Formula, Space group, Case, Theory, Remark, Result
amorphous In-Ga-O with In:Ga = 1:2, -, "Ga atom (bonded to 4 O; 3.14 Å from the defect) at interstitial H (charge -1; as a hydroxyl; nearest metals Ga at 2.5 Å, Ga at 2.6 Å, In at 2.8 Å, In at 3.0 Å and In at 3.1 Å)", r2SCAN meta-GGA, "not checked against measurements; a learned potential made the glass; metals trap two of the electrons, and in HSE06 such forms are almost never as stable as charge +1; includes a lasting rearrangement of the glass; without the cell's charged background, about 0.2 eV higher per unit of positive charge; with the core hole its sign may differ", "initial-state contribution to the Ga 1s binding energy shift from the average over Ga atoms in the defect-free film 0.09 eV; Ga 1s binding energy shift in the initial-state approximation, relative to the same atom without the defect 0.25 eV"
the reaction Zr(C2H4)I3* → ZrI3* + C2H4* on Al-terminated D023-ZrAl3(110), -, -, r2SCAN+rVV10//rev-vdW-DF2, this method puts whole depositions too far uphill, reaction energy with each species adsorbed separately 0.46 eV
S vacancy with added O near the interface of amorphous HfO2 on monolayer WS2, -, "1.5 Å inside the WS2 monolayer, measured from interface 1", HSE06+D3(BJ), one site in one model, "net spin moment of the cell at charge 0 0.00 μB; nearest-neighbor distance of the O atom, to W, charge state 0 2.057 Å; IAO charge of the O atom, charge state 0 -0.68 e"
SiHCl3* → SiHCl2* + Cl* on Co-precovered Co/Si-terminated CoSi(100) (20.5 Co/nm²), -, in-plane cell area 1.17 nm², harmonic transition-state theory on optB88-vdW//rev-vdW-DF2, the same calculation in rev-vdW-DF2 missed its lab check on clean surfaces' barriers; further bonds break past the saddle, log10 of the reactive sticking coefficient at 300 °C -0.2
a-InGaZnO (In:Ga:Zn = 2:1:3), -, "Zn atom (bonded to 4 O; 3.00 Å from the defect) at interstitial H (charge -1; as H on metal; nearest metals Zn at 1.6 Å, Zn at 1.7 Å, Zn at 2.8 Å, Zn at 2.8 Å and Ga at 3.0 Å)", HSE06 on r2SCAN geometries, such values missed their lab check; a learned potential made the glass; usually not the lowest form at this charge, electric quadrupole interaction constant C_Q(⁶⁷Zn) -19.0 MHz
"acetic acid adsorbed on zinc-blende ZnS(110), with one H2S for each top Zn, a third of them split into SH and H", -, "molecular adsorption, coverage 0.82 nm⁻²", RPBE-D3//r2SCAN+rVV10, not checked against measurements, adsorption energy (negative if bound) -0.56 eV
a-InGaZnO (In:Ga:Zn = 1:2:1), -, "In atom (bonded to 6 O; 2.70 Å from the defect) at interstitial H (charge -1; as a hydroxyl; nearest metals Zn at 2.3 Å, Ga at 2.6 Å, In at 2.7 Å, In at 2.7 Å and In at 2.8 Å)", r2SCAN meta-GGA, "not checked against measurements; a learned potential made the glass; metals trap two of the electrons, and in HSE06 such forms are almost never as stable as charge +1; includes a lasting rearrangement of the glass; without the cell's charged background, about 0.2 eV higher per unit of positive charge; with the core hole its sign may differ", "initial-state contribution to the In 1s binding energy shift from the average over In atoms in the defect-free film -0.26 eV; In 1s binding energy shift in the initial-state approximation, relative to the same atom without the defect 0.02 eV"
wurtzite-type Al0.67Sc0.33N doped with hafnium on 2.08% of the cation sites and carbon on 2.08% of the anion sites, -, "no applied stress, one quasirandom Al31Sc16HfCN47 supercell, single-domain homogeneous reversal by way of the h-BN-type structure", r2SCAN+rVV10, this method missed its lab check; real films switch at far lower fields, "intrinsic E_c from the steepest slope of the path (forward) 12.0 MV/cm; ideal coercive field from the steepest point of the switching energy profile, backward 11.0 MV/cm"
hexagonal BN, -, "Si_B-H_i complex, at the measured lattice, charge 0, atom: Si with 1 H at 1.44 Å and 3 N at 1.68 Å, part of the defect", r2SCAN ΔSCF, such values missed their lab check; the frozen core may make Si's shifts 10 to 20% too large, Si 2p binding energy minus that of silicon substituting for boron in charge state +1 -2.19 eV; initial-state contribution to the Si 2p core-level shift relative to substitutional Si on the B site in charge state +1 -2.29 eV; core-hole screening contribution to the Si 2p binding-energy shift with respect to substitutional Si_B with charge +1 0.10 eV
bimolecular gas-phase exchange Si(CH2CH3)2(CH3)2 + Zn(C2H5)2 → Si(CH2CH3)3(CH3) + Zn(C2H5)(CH3), -, -, CCSD(T)//ωB97X-D3(BJ), not checked against measurements, Δ_rH(298 K) -8.1 kJ/mol
α-AlF3 (01-12) surface with one additional AlF3 unit on it, -, "reaction Al* + 3 F* + 3 Hdmae(g) → Al(dmae)3(g) + 3 HF(g) (dmae = 2-dimethylaminoethoxide) at the added Al atom (originally bonded to 5 F), surface area of 1.92 nm² per cell", ωB97M-V//r2SCAN+rVV10, r2SCAN+rVV10 missed its lab check on which materials etch, total reaction energy per atom removed 3.01 eV
NiAl, No. 221, Cr_Ni center, PBEsol on r2SCAN geometries, -, magnetic moment on the Cr atom 2.20 μB
H2O* + F* → HF* + OH* on Ru(0001) (11.8 F/nm² precoverage), -, in-plane cell area 1.02 nm², rev-vdW-DF2, this method missed its lab check on clean surfaces' barriers, activation energy relative to the separately adsorbed reactants 1.01 eV
O_3≡Si• defect near the interface of SiO2 on the polar faces of 4H-SiC, -, "4.6 Å into the amorphous SiO2 from interface 1, the Si face, (0001), of 4H-SiC against SiO2, total charge 0, reaction: Si-H + H2S → Si-SH + H2", HSE06 + transition-state theory with a kT/h prefactor, one path at one site in one model; an end point may not be fully relaxed; not checked against measurements, log10 of the ZPE-corrected forward rate constant in s⁻¹ at 125 °C -11.1; log10 of the ZPE-corrected forward rate constant in s⁻¹ at 400 °C -1.1
gaseous VH(N(CH3)2)3, -, -, ωB97M-V//ωB97X-D3(BJ), -, ground-state spin multiplicity (2S+1) 2
amorphous Ga-Zn-O with Ga:Zn = 2:1, -, hydroxyl's O at interstitial H (charge -1; with two electrons trapped on metals), LAK ΔSCF on r2SCAN geometries, a learned potential made the glass; some sites may ionize in a larger cell; some sites aren't minima in HSE06; most sites include a lasting rearrangement of the glass, 1σ width of the O 1s core-level shift (CLS) distribution for 34 sites 0.51 eV
amorphous Ga-Zn-O with Ga:Zn = 1:2, -, "Ga atom (bonded to 5 O at 1.81 to 2.21 Å), quenched, defect-free, sample ID 7", HSE06 on r2SCAN geometries, such values missed their lab check; a learned potential made the glass, gallium-71 quadrupolar coupling C_Q 25.0 MHz
V2AlC, No. 194, "MAX phase, uniaxial tension along [2-1-10], all other stress components relaxed", DFT (PBEsol), the same calculation in r2SCAN missed its lab check; in r2SCAN an instability sets in before the peak, ideal strength in tension (first peak of the true stress vs. strain curve) 33.9 GPa
clean AlN(10-10), -, "C atom (in C4H10AlO; bonded to H, O and 2 C) of reacted AlMe2(OiPr) (split into C4H10AlO (on Al and N) and CH3 (on Al)), surface coverage 0.59 nm⁻²", PBEsol ΔSCF on r2SCAN+rVV10 geometries, not checked against measurements; other products may be lower, "C 1s CLS (zero at C attached to H, O and 2 C in gas-phase Me2AlOiPr) -0.25 eV"
the reaction H2O* + O* → 2 OH* on Si-terminated Mo3Si(110) precovered with 11.8 O per nm², -, 1.35 nm² cell, optB88-vdW//rev-vdW-DF2, not checked against measurements; the surface itself rearranges; an adsorbed state may be short-lived; the layer has a lower arrangement that the search missed, reaction energy with each species adsorbed separately -1.30 eV
"fluorinated alpha-Al2O3(0001), 10.2 F/nm²", -, "ligand transfer F* + Al(C2H5)3 → C2H5* + AlF(C2H5)2, which hands C2H5 to a top Al atom (originally bonded to 2 O and 2 F), surface area of 1.37 nm² per cell", HSE06-D3(BJ)//r2SCAN+rVV10, not checked against measurements; the starting site has a lower form, E(most strongly bound state found) − E(separated reactants) -2.61 eV; energy of the separated products relative to the most strongly bound state found 2.05 eV
hydrolysis of the In–As bond in the InAs cluster model In(OH)2(H2O)-AsH2 by H2O in aqueous solution, -, "6 extra explicit H2O, pure water, hydrolysis reaction", LC-ωPBE-D3(BJ)/SMD//B3LYP-D4, "this method missed its lab check; the change with temperature is unreliable; the metal has fewer neighbors than in many solids, so may react far more easily than its film; the metal may hold too few waters; ωB97M-V's barriers on metals are below measured ones", log10(k_Eyring/s⁻¹) per bond at 80 °C in pure water 0.1; log10(k_Eyring/s⁻¹) per bond at 160 °C in pure water 1.3
Bi, No. 166, "decohesion between adjacent (10-11) planes, A7-type, interlayer spacing of 2.01 Å at the cleavage plane", r2SCAN meta-GGA, not checked against measurements; may depend on the slab's thickness, relaxed work of separation W_sep in the 1×1 surface cell (both surfaces combined) 0.910 J m-2
"the aqueous conversion of [Y(C2H6O7P2)(H2O)7]⁺ (capped square antiprismatic, singlet, ligand bound by 2 phosphoryl O, protonated at alcohol O and phosphoryl O ×2) to [Y(C2H6O7P2)(H2O)5]⁺ (capped trigonal prismatic, singlet, ligand bound by 2 phosphoryl O, protonated at alcohol O and phosphoryl O ×2)", -, "balanced by liquid water; ligand, in any protonation state: 1-hydroxyethane-1,1-diphosphonate", LC-ωPBE-D3(BJ)/SMD//B3LYP-D4 with no outer waters, not checked against measurements, ΔG°(25 °C) -21.8 kJ/mol